Relaxed structures from a DFT study of V on W's site at the 1/2⟨111⟩ edge dislocation in W (Im-3m)

They can include metastable forms and reference structures, such as a clean host or a free molecule. Learned potentials proposed many of the starting structures, and made any amorphous part.

The defect in the dipole's cell (VW608), relaxed in PBEsol with the first 428 atoms held:
609
Lattice="39.8148 0 0 0.4843 31.2347 -2.5757 0 0 7.7272" pbc="T T T"
W 0.711 15.689 -1.291
W 3.355 15.82 -1.294
W 6.01 15.929 -1.294
W 14.012 15.882 -1.284
W 8.679 15.984 -1.291
W 11.351 15.967 -1.287
W 27.293 19.743 -1.307
W 29.903 19.706 -1.28
W 32.508 19.807 -1.268
W 24.691 19.888 -1.308
W 22.074 20.048 -1.298
W 35.114 19.969 -1.275
W 37.748 20.111 -1.284
W 0.592 20.234 -1.29
W 19.429 20.182 -1.291
W 3.272 20.339 -1.292
W 16.762 20.297 -1.286
W 5.967 20.417 -1.292
W 11.377 20.444 -1.288
W 14.076 20.389 -1.286
W 8.672 20.455 -1.29
W 28.317 24.322 -1.302
W 25.301 24.433 -1.316
W 34.634 24.493 -1.264
W 22.467 24.559 -1.307
W 37.432 24.606 -1.277
W 0.388 24.712 -1.285
W 19.688 24.675 -1.297
W 3.152 24.807 -1.289
W 16.925 24.777 -1.291
W 5.909 24.88 -1.291
W 8.663 24.918 -1.29
W 11.415 24.911 -1.289
W 14.168 24.861 -1.289
W 28.538 28.661 -1.29
W 31.413 28.692 -1.287
W 25.661 28.755 -1.287
W 34.294 28.822 -1.287
W 22.781 28.905 -1.29
W 19.92 29.047 -1.291
W 37.164 28.962 -1.287
W 40.011 29.091 -1.287
W 3.028 29.21 -1.289
W 17.08 29.177 -1.29
W 5.849 29.31 -1.29
W 14.257 29.289 -1.29
W 8.653 29.368 -1.291
W 11.45 29.361 -1.29
W 31.744 24.36 -1.244
W 5.374 9.097 -0.057
W 7.901 9.272 -0.063
W 26.541 22.045 -0.076
W 0.574 0.068 -0.001
W 17.627 0.074 -0.002
W 3.426 0.197 -0.001
W 14.772 0.211 -0.003
W 6.273 0.311 -0.003
W 11.928 0.324 0
W 9.102 0.365 -0.002
W 34.573 4.195 0
W 37.372 4.295 -0.003
W 0.37 4.408 -0.006
W 3.21 4.536 -0.01
W 6.105 4.687 -0.01
W 12.079 4.715 -0.001
W 9.093 4.819 0
W 37.193 8.722 -0.002
W 39.901 8.827 -0.008
W 2.76 8.949 -0.023
W 10.375 9.293 0.041
W 37.052 13.234 0.002
W 39.701 13.363 0
W 2.523 13.502 -0.004
W 5.157 13.643 -0.005
W 7.801 13.742 -0.004
W 13.098 13.666 0.002
W 10.452 13.753 0
W 31.679 17.526 0.002
W 34.318 17.644 0.003
W 36.952 17.787 0.001
W 18.472 17.949 0.001
W 39.592 17.923 -0.003
W 2.43 18.047 -0.005
W 5.097 18.148 -0.005
W 15.82 18.071 0.002
W 7.779 18.21 -0.003
W 10.468 18.217 0
W 13.151 18.166 0.002
W 29.042 21.943 -0.008
W 23.981 22.227 -0.038
W 34.084 22.199 0.041
W 36.724 22.337 0.015
W 21.334 22.366 -0.014
W 18.644 22.481 -0.005
W 39.41 22.452 0.003
W 2.308 22.552 -0.002
W 5.031 22.632 -0.004
W 15.933 22.578 -0.001
W 7.758 22.681 -0.003
W 10.486 22.687 -0.001
W 13.212 22.651 0
W 27.516 26.477 0.012
W 30.499 26.459 -0.01
W 24.566 26.638 -0.007
W 33.462 26.607 0.008
W 21.699 26.785 -0.009
W 36.336 26.751 0.008
W 18.875 26.91 -0.005
W 39.164 26.873 0.003
W 2.158 26.983 0
W 16.072 27.02 -0.002
W 4.952 27.076 -0.002
W 7.733 27.134 -0.003
W 10.508 27.145 -0.002
W 13.285 27.104 -0.001
W 33.269 30.965 0
W 36.119 31.087 -0.002
W 38.972 31.217 -0.001
W 12.895 9.13 0.063
W 31.534 22.019 0.076
W 7.845 6.914 1.249
W 33.685 1.962 1.288
W 36.509 2.071 1.286
W 39.346 2.193 1.285
W 2.385 2.325 1.284
W 13.895 2.44 1.286
W 5.261 2.468 1.286
W 8.141 2.579 1.282
W 11.014 2.568 1.288
W 36.365 6.465 1.286
W 39.13 6.564 1.281
W 2.091 6.674 1.271
W 4.908 6.789 1.259
W 11.331 6.902 1.325
W 36.219 10.936 1.29
W 38.894 11.047 1.287
W 1.731 11.175 1.279
W 4.355 11.326 1.27
W 6.958 11.479 1.267
W 9.565 11.543 1.288
W 12.173 11.461 1.306
W 33.473 15.345 1.292
W 36.124 15.464 1.291
W 38.766 15.598 1.287
W 1.592 15.734 1.284
W 14.896 15.844 1.292
W 4.239 15.86 1.281
W 12.24 15.945 1.29
W 6.899 15.955 1.283
W 9.57 15.986 1.287
W 28.16 19.714 1.275
W 30.771 19.728 1.302
W 25.556 19.831 1.266
W 33.374 19.86 1.307
W 22.949 19.998 1.275
W 35.988 20.02 1.298
W 20.313 20.139 1.283
W 38.631 20.154 1.289
W 1.483 20.271 1.284
W 17.653 20.261 1.288
W 4.169 20.369 1.283
W 6.868 20.435 1.285
W 12.278 20.431 1.289
W 14.973 20.361 1.29
W 9.574 20.457 1.287
W 29.625 24.324 1.299
W 26.275 24.381 1.25
W 32.724 24.407 1.321
W 23.402 24.52 1.266
W 35.573 24.531 1.308
W 20.612 24.637 1.277
W 38.357 24.643 1.295
W 1.309 24.746 1.289
W 17.845 24.745 1.283
W 4.072 24.835 1.286
W 15.086 24.836 1.286
W 6.828 24.898 1.285
W 9.58 24.921 1.286
W 12.332 24.899 1.287
W 26.622 28.713 1.289
W 29.496 28.659 1.29
W 32.372 28.73 1.287
W 23.739 28.855 1.287
W 35.253 28.87 1.289
W 20.871 29.001 1.285
W 38.115 29.006 1.289
W 1.141 29.131 1.288
W 18.025 29.135 1.285
W 3.97 29.246 1.286
W 6.786 29.336 1.285
W 12.383 29.343 1.285
W 15.196 29.255 1.286
W 9.586 29.374 1.285
W 3.644 8.994 2.544
W 6.228 9.16 2.504
W 8.746 9.3 2.54
W 27.375 21.99 2.507
W 24.843 22.174 2.525
W 1.525 0.112 2.575
W 4.377 0.238 2.574
W 15.724 0.166 2.573
W 7.218 0.338 2.571
W 12.874 0.291 2.574
W 10.042 0.362 2.574
W 35.505 4.226 2.575
W 38.308 4.331 2.572
W 1.313 4.449 2.568
W 4.167 4.583 2.566
W 7.089 4.737 2.574
W 13.058 4.661 2.581
W 10.076 4.81 2.566
W 38.098 8.755 2.572
W 0.982 8.865 2.564
W 11.222 9.255 2.642
W 35.28 13.158 2.579
W 37.936 13.276 2.577
W 0.766 13.408 2.574
W 3.401 13.55 2.571
W 13.976 13.623 2.578
W 6.037 13.683 2.571
W 11.336 13.732 2.577
W 8.685 13.758 2.573
W 32.56 17.559 2.578
W 35.196 17.692 2.578
W 37.831 17.834 2.575
W 0.66 17.966 2.572
W 16.705 18.033 2.577
W 3.317 18.084 2.57
W 14.043 18.138 2.578
W 5.99 18.174 2.571
W 8.675 18.219 2.573
W 11.364 18.205 2.576
W 29.852 21.943 2.608
W 32.369 22.081 2.645
W 34.953 22.248 2.605
W 22.222 22.323 2.556
W 19.544 22.444 2.569
W 37.614 22.377 2.585
W 0.498 22.487 2.577
W 16.838 22.548 2.574
W 3.215 22.581 2.572
W 14.12 22.63 2.576
W 5.939 22.653 2.572
W 8.667 22.688 2.573
W 11.395 22.68 2.575
W 28.518 26.434 2.583
W 31.505 26.505 2.575
W 25.536 26.583 2.568
W 22.649 26.739 2.566
W 34.427 26.659 2.583
W 37.282 26.793 2.581
W 19.814 26.871 2.57
W 40.102 26.911 2.577
W 3.09 27.016 2.574
W 17.005 26.986 2.572
W 5.88 27.1 2.573
W 8.658 27.144 2.573
W 11.433 27.137 2.574
W 14.212 27.08 2.574
W 31.377 30.904 2.578
W 34.218 31.004 2.575
W 37.07 31.13 2.574
W 3.022 6.712 3.841
W 5.87 6.835 3.829
W 5.223 11.382 3.842
W 7.826 11.514 3.846
W 26.424 19.783 3.842
W 23.821 19.945 3.847
W 27.263 24.342 3.824
W 24.346 24.479 3.839
W 21.538 24.598 3.849
W 34.625 1.996 3.863
W 37.454 2.111 3.861
W 0.48 2.236 3.86
W 3.342 2.372 3.86
W 14.856 2.39 3.862
W 6.223 2.512 3.862
W 11.973 2.532 3.86
W 9.099 2.584 3.859
W 37.286 6.497 3.86
W 0.238 6.599 3.854
W 8.96 6.919 3.85
W 12.319 6.864 3.899
W 37.113 10.971 3.865
W 39.78 11.088 3.86
W 2.609 11.222 3.852
W 13.041 11.413 3.883
W 10.437 11.53 3.874
W 34.358 15.382 3.868
W 37.005 15.508 3.865
W 39.646 15.643 3.862
W 2.473 15.778 3.858
W 15.778 15.802 3.867
W 5.124 15.897 3.857
W 13.127 15.916 3.867
W 7.788 15.974 3.86
W 10.46 15.981 3.864
W 29.031 19.7 3.86
W 31.639 19.763 3.882
W 34.242 19.916 3.879
W 21.195 20.095 3.856
W 36.866 20.067 3.87
W 18.542 20.222 3.863
W 39.518 20.195 3.863
W 2.377 20.306 3.859
W 15.868 20.331 3.865
W 5.068 20.395 3.859
W 7.77 20.447 3.861
W 13.178 20.412 3.865
W 10.476 20.453 3.863
W 30.748 24.329 3.899
W 33.686 24.453 3.89
W 36.505 24.568 3.879
W 18.767 24.71 3.857
W 39.28 24.678 3.868
W 2.231 24.778 3.863
W 16.005 24.808 3.861
W 4.99 24.859 3.861
W 7.746 24.911 3.861
W 10.498 24.919 3.862
W 13.25 24.882 3.862
W 27.58 28.676 3.862
W 30.454 28.664 3.868
W 24.7 28.804 3.863
W 33.333 28.774 3.864
W 36.209 28.917 3.865
W 21.824 28.954 3.861
W 39.063 29.049 3.864
W 18.971 29.092 3.86
W 2.086 29.171 3.863
W 16.137 29.217 3.861
W 4.91 29.28 3.861
W 13.319 29.319 3.861
W 7.72 29.356 3.861
W 10.518 29.371 3.861
W 16.676 0.12 5.149
W 5.325 0.277 5.149
W 13.822 0.253 5.149
W 8.161 0.356 5.148
W 36.438 4.259 5.149
W 39.246 4.369 5.146
W 2.259 4.491 5.142
W 5.133 4.634 5.141
W 11.078 4.768 5.137
W 39.001 8.79 5.146
W 1.873 8.905 5.135
W 4.513 9.043 5.108
W 7.064 9.223 5.073
W 1.645 13.455 5.149
W 4.278 13.598 5.146
W 6.918 13.717 5.147
W 38.711 17.879 5.149
W 1.544 18.008 5.147
W 4.206 18.118 5.146
W 6.884 18.195 5.147
W 28.222 21.951 5.107
W 25.703 22.115 5.086
W 23.107 22.277 5.124
W 20.442 22.406 5.141
W 17.742 22.515 5.148
W 4.122 22.608 5.147
W 6.848 22.669 5.148
W 29.501 26.424 5.149
W 23.604 26.691 5.143
W 20.755 26.829 5.144
W 17.939 26.949 5.147
W 6.806 27.119 5.148
W 9.583 27.148 5.149
W 15.141 27.052 5.149
W 39.438 0.025 5.15
W 2.475 0.155 5.151
W 10.984 0.347 5.151
W 14.028 4.606 5.156
W 8.095 4.783 5.159
W 36.287 8.69 5.151
W 12.057 9.2 5.225
W 9.556 9.3 5.156
W 36.167 13.195 5.154
W 38.819 13.319 5.152
W 12.218 13.703 5.154
W 9.568 13.762 5.15
W 33.439 17.599 5.154
W 36.074 17.739 5.153
W 17.589 17.992 5.153
W 14.932 18.106 5.154
W 9.572 18.221 5.15
W 12.259 18.189 5.153
W 30.696 21.97 5.212
W 33.223 22.145 5.207
W 35.836 22.293 5.172
W 38.511 22.415 5.157
W 1.403 22.52 5.151
W 15.027 22.606 5.151
W 9.577 22.69 5.15
W 12.304 22.668 5.151
W 26.515 26.529 5.15
W 32.489 26.555 5.159
W 35.384 26.706 5.16
W 38.225 26.834 5.155
W 1.223 26.947 5.152
W 4.022 27.047 5.15
W 12.358 27.123 5.15
W 32.322 30.931 5.152
W 35.168 31.045 5.15
W 38.021 31.173 5.15
W 35.567 2.032 6.438
W 38.399 2.151 6.436
W 1.431 2.28 6.436
W 4.301 2.42 6.437
W 12.933 2.49 6.436
W 7.182 2.55 6.436
W 10.057 2.582 6.439
W 35.444 6.435 6.438
W 38.208 6.53 6.435
W 1.163 6.636 6.426
W 3.961 6.749 6.413
W 6.849 6.882 6.393
W 35.324 10.903 6.442
W 38.005 11.008 6.439
W 0.849 11.131 6.433
W 3.483 11.273 6.424
W 6.089 11.435 6.417
W 8.694 11.537 6.429
W 35.241 15.422 6.443
W 37.886 15.553 6.44
W 13.293 6.811 6.466
W 10.273 6.922 6.451
W 11.304 11.501 6.455
W 19.299 15.621 -1.289
W 16.66 15.758 -1.285
W 26.234 4.128 0.002
W 29.009 4.098 0
W 31.787 4.124 0.001
W 23.455 4.197 -0.001
W 20.659 4.297 0.001
W 17.842 4.416 0.005
W 14.992 4.554 0.006
W 23.576 8.638 0.014
W 26.282 8.576 0
W 29.013 8.553 -0.002
W 31.744 8.574 0.001
W 34.472 8.634 0.001
W 20.86 8.728 0.004
W 18.159 8.838 0.009
W 15.491 8.967 0.026
W 26.334 13.047 -0.001
W 29.021 13.02 0
W 31.711 13.046 0.002
W 23.664 13.133 -0.005
W 34.389 13.123 0.003
W 21.009 13.25 -0.004
W 18.366 13.383 -0.001
W 15.732 13.527 0.002
W 26.379 17.539 -0.004
W 29.028 17.48 -0.001
W 23.743 17.666 -0.005
W 21.111 17.812 -0.002
W 27.61 30.898 -0.001
W 30.434 30.887 0.001
W 24.773 30.993 0
W 21.92 31.125 0
W 25.275 1.929 1.288
W 28.076 1.875 1.288
W 30.874 1.888 1.288
W 22.459 2.03 1.288
W 19.625 2.154 1.288
W 16.771 2.291 1.288
W 28.091 6.329 1.287
W 30.846 6.334 1.288
W 22.599 6.445 1.293
W 25.339 6.38 1.294
W 33.604 6.383 1.288
W 19.834 6.535 1.293
W 17.061 6.646 1.301
W 14.25 6.765 1.31
W 25.411 10.814 1.292
W 28.114 10.786 1.286
W 30.822 10.794 1.288
W 33.526 10.847 1.29
W 22.734 10.905 1.288
W 20.058 11.02 1.287
W 17.404 11.148 1.294
W 14.777 11.299 1.302
W 25.469 15.324 1.282
W 28.134 15.259 1.285
W 30.807 15.268 1.289
W 22.819 15.44 1.282
W 20.178 15.575 1.286
W 17.54 15.713 1.29
W 18.58 0.028 2.574
W 27.16 4.11 2.576
W 29.935 4.1 2.576
W 32.714 4.143 2.576
W 24.384 4.171 2.575
W 21.593 4.262 2.576
W 18.784 4.375 2.579
W 15.947 4.505 2.583
V 24.475 8.615 2.573
W 27.178 8.564 2.573
W 29.918 8.555 2.575
W 32.653 8.59 2.577
W 21.781 8.696 2.577
W 35.38 8.661 2.577
W 19.062 8.799 2.581
W 16.378 8.921 2.594
W 13.755 9.07 2.625
W 27.23 13.034 2.573
W 29.919 13.022 2.576
W 24.553 13.099 2.571
W 32.605 13.067 2.578
W 21.892 13.208 2.571
W 19.245 13.338 2.573
W 16.609 13.478 2.577
W 27.26 17.51 2.572
W 29.911 17.484 2.576
W 24.62 17.619 2.571
W 21.989 17.764 2.573
W 19.353 17.904 2.576
W 28.552 30.882 2.576
W 25.72 30.954 2.575
W 22.872 31.079 2.576
W 20.016 31.217 2.575
W 26.211 1.903 3.865
W 29.008 1.871 3.865
W 31.808 1.907 3.864
W 23.4 1.993 3.863
W 20.572 2.112 3.864
W 17.726 2.244 3.864
W 29.011 6.324 3.863
W 31.765 6.346 3.864
W 23.518 6.426 3.856
W 26.256 6.354 3.859
W 34.523 6.408 3.863
W 20.757 6.503 3.866
W 17.988 6.608 3.873
W 15.194 6.724 3.884
W 26.31 10.804 3.857
W 29.018 10.785 3.862
W 31.725 10.807 3.864
W 23.629 10.866 3.853
W 34.425 10.873 3.866
W 20.949 10.979 3.861
W 18.287 11.103 3.866
W 15.65 11.245 3.875
W 26.356 15.296 3.859
W 29.025 15.255 3.862
W 31.697 15.287 3.866
W 23.701 15.397 3.858
W 21.059 15.528 3.86
W 18.419 15.667 3.864
W 22.527 4.232 5.149
W 25.377 8.593 5.133
W 28.103 8.556 5.147
W 22.672 8.666 5.148
W 25.444 13.073 5.148
W 22.779 13.166 5.145
W 20.127 13.292 5.148
W 28.144 17.489 5.149
W 25.499 17.576 5.147
W 22.866 17.715 5.147
W 25.31 4.145 5.151
W 28.085 4.1 5.152
W 30.86 4.109 5.152
W 33.642 4.167 5.151
W 19.723 4.336 5.154
W 16.898 4.46 5.158
W 30.834 8.562 5.151
W 33.563 8.61 5.153
W 19.957 8.763 5.156
W 17.266 8.878 5.164
W 14.617 9.017 5.188
W 28.125 13.024 5.15
W 30.815 13.032 5.153
W 33.498 13.093 5.154
W 17.487 13.43 5.151
W 14.855 13.576 5.154
W 30.796 17.499 5.153
W 20.233 17.859 5.151
W 26.666 30.922 5.15
W 29.493 30.878 5.152
W 23.823 31.035 5.152
W 20.969 31.171 5.151
W 27.144 1.886 6.44
W 29.941 1.876 6.44
W 32.745 1.933 6.44
W 24.338 1.96 6.439
W 21.516 2.07 6.439
W 18.677 2.198 6.44
W 15.815 2.34 6.439
W 27.177 6.335 6.438
W 29.929 6.326 6.439
W 24.428 6.389 6.439
W 32.684 6.363 6.44
W 21.674 6.47 6.442
W 18.91 6.57 6.447
W 24.52 10.849 6.436
W 27.215 10.796 6.436
W 29.921 10.787 6.439
W 32.627 10.825 6.441
W 21.837 10.944 6.437
W 19.17 11.061 6.44
W 16.525 11.195 6.448
W 27.244 15.274 6.436
W 29.916 15.257 6.44
W 32.585 15.313 6.443
W 24.584 15.358 6.433
W 21.938 15.483 6.434
W 16.13 6.685 6.456
W 13.907 11.356 6.457

The defect in the perfect supercell (VW215), relaxed in PBEsol with the first 40 atoms held:
216
Lattice="21.8559 0 0 10.9279 20.0759 3.8636 0 0 7.7272" pbc="T T T"
W 13.66 0 0
W 14.571 0 2.576
W 14.571 8.923 2.576
W 9.107 13.384 2.576
W 11.839 13.384 2.576
W 14.571 13.384 2.576
W 17.303 13.384 2.576
W 13.66 2.231 3.864
W 13.66 6.692 3.864
W 13.66 11.153 3.864
W 21.856 15.615 3.864
W 24.588 15.615 3.864
W 27.32 15.615 3.864
W 12.749 0 5.152
W 12.749 8.923 5.152
W 10.017 13.384 5.152
W 12.749 13.384 5.152
W 15.481 13.384 5.152
W 18.213 13.384 5.152
W 23.677 17.845 5.152
W 26.409 17.845 5.152
W 11.839 11.153 6.439
W 14.571 11.153 6.439
W 20.035 15.615 6.439
W 22.767 15.615 6.439
W 25.499 15.615 6.439
W 28.231 15.615 6.439
W 13.66 8.923 7.727
W 10.928 13.384 7.727
W 13.66 13.384 7.727
W 16.392 13.384 7.727
W 24.588 17.845 7.727
W 12.749 11.153 9.015
W 15.481 11.153 9.015
W 20.945 15.615 9.015
W 23.677 15.615 9.015
W 26.409 15.615 9.015
W 29.141 15.615 9.015
W 22.767 17.845 10.303
W 25.499 17.845 10.303
W 5.462 0.004 0.001
W 8.194 0.002 0
W 10.927 0.001 0
W 16.393 0.001 0
W 19.126 0.002 0
W 1.828 2.248 1.281
W 4.546 2.239 1.284
W 7.281 2.232 1.288
W 10.015 2.232 1.287
W 12.749 2.231 1.288
W 15.482 2.231 1.288
W 18.217 2.232 1.288
W 20.951 2.235 1.288
W 7.281 6.691 1.288
W 10.015 6.691 1.287
W 12.749 6.692 1.288
W 15.482 6.692 1.288
W 18.217 6.691 1.288
W 20.951 6.688 1.288
W 0.914 0.008 2.573
W 3.643 0.005 2.577
W 6.373 0.002 2.577
W 9.105 0.001 2.576
W 11.838 0.001 2.576
W 17.304 0.001 2.576
W 20.037 0.003 2.575
W 3.636 4.462 2.56
W 6.369 4.461 2.573
W 9.103 4.461 2.575
W 11.837 4.461 2.576
W 14.571 4.462 2.576
W 17.306 4.461 2.576
W 20.04 4.462 2.578
W 22.775 4.461 2.574
W 6.372 8.921 2.577
W 9.105 8.922 2.576
W 11.838 8.922 2.576
W 17.304 8.922 2.576
W 20.037 8.921 2.575
W 22.77 8.915 2.573
W 25.498 8.918 2.576
W 20.035 13.384 2.576
W 22.767 13.383 2.576
W 25.498 13.383 2.576
W 28.23 13.383 2.576
W 2.732 2.237 3.865
W 5.461 2.233 3.863
W 8.193 2.232 3.864
W 10.927 2.231 3.864
W 16.393 2.231 3.864
W 19.126 2.232 3.864
W 21.859 2.234 3.865
W 5.461 6.689 3.862
W 8.193 6.691 3.863
W 10.927 6.691 3.864
W 16.393 6.691 3.864
W 19.127 6.691 3.864
W 21.859 6.689 3.864
W 24.588 6.686 3.863
W 24.588 11.149 3.864
W 8.195 11.152 3.864
W 10.927 11.153 3.864
W 16.393 11.153 3.864
W 19.125 11.152 3.863
W 21.857 11.151 3.863
W 27.319 11.151 3.864
W 10.929 15.616 3.864
W 13.66 15.616 3.864
W 16.392 15.616 3.864
W 19.124 15.615 3.864
W 30.052 15.615 3.864
W 1.822 0.005 5.152
W 4.55 0.008 5.155
W 7.283 0.003 5.152
W 10.016 0.001 5.152
W 15.482 0.001 5.152
W 18.215 0.001 5.152
W 20.947 0.003 5.151
W 4.544 4.462 5.154
W 7.28 4.461 5.15
W 10.014 4.461 5.152
W 12.749 4.461 5.152
W 15.482 4.461 5.152
W 18.217 4.462 5.153
W 20.951 4.462 5.155
W 23.684 4.461 5.168
W 7.283 8.92 5.152
W 10.016 8.922 5.152
W 15.482 8.922 5.152
W 18.215 8.922 5.152
W 20.947 8.921 5.151
W 23.677 8.918 5.151
W 26.406 8.915 5.154
W 7.285 13.383 5.152
W 20.946 13.383 5.151
W 23.678 13.383 5.151
W 26.409 13.383 5.151
W 10.019 17.848 5.152
W 12.75 17.849 5.152
W 15.481 17.848 5.152
W 18.212 17.847 5.152
W 20.945 17.846 5.152
W 29.142 17.846 5.152
W 3.635 2.249 6.448
W 6.368 2.235 6.44
W 9.103 2.232 6.439
W 11.838 2.231 6.439
W 14.571 2.231 6.44
W 17.305 2.232 6.44
W 20.038 2.232 6.44
W 22.773 2.24 6.444
W 3.636 6.675 6.446
W 6.369 6.688 6.439
W 9.103 6.691 6.439
W 11.838 6.691 6.439
W 14.571 6.692 6.44
W 17.305 6.691 6.44
W 20.038 6.691 6.44
W 22.773 6.684 6.443
W 25.498 11.15 6.439
W 6.373 11.151 6.439
W 9.106 11.152 6.439
W 17.303 11.153 6.439
W 20.036 11.152 6.439
W 22.767 11.151 6.439
W 9.107 15.615 6.439
W 11.839 15.616 6.44
W 14.57 15.616 6.44
W 17.302 15.616 6.44
W 0.002 0.004 7.727
W 2.732 0.007 7.728
V 2.732 4.461 7.728
W 5.443 4.461 7.726
W 8.187 4.461 7.727
W 10.925 4.461 7.727
W 13.66 4.461 7.727
W 16.394 4.462 7.728
W 19.133 4.462 7.728
W 21.876 4.462 7.729
W 5.462 8.919 7.728
W 8.194 8.921 7.727
W 10.927 8.922 7.727
W 16.393 8.922 7.728
W 19.126 8.921 7.727
W 21.858 8.919 7.726
W 24.588 8.916 7.727
W 8.196 13.384 7.727
W 19.124 13.384 7.727
W 21.856 13.383 7.727
W 24.588 13.383 7.727
W 27.319 13.383 7.727
W 10.929 17.848 7.727
W 13.66 17.85 7.728
W 16.391 17.848 7.728
W 19.123 17.846 7.728
W 21.855 17.846 7.727
W 27.321 17.846 7.727
W 30.053 17.846 7.727
W 4.546 6.683 9.011
W 23.685 6.674 9.007
W 23.678 11.15 9.015
W 7.285 11.152 9.015
W 10.017 11.153 9.015
W 18.214 11.153 9.015
W 20.947 11.151 9.015
W 26.409 11.151 9.015
W 10.018 15.616 9.015
W 12.75 15.616 9.015
W 15.481 15.616 9.015
W 18.213 15.615 9.015
W 11.839 17.848 10.303
W 14.57 17.849 10.303
W 17.301 17.848 10.303
W 20.034 17.846 10.303
W 28.231 17.846 10.303
W 30.964 17.846 10.303
